Simulation summary

PtHfTeSe6 in P2/m | r²SCAN+rVV10 | volume 27 Å³/atom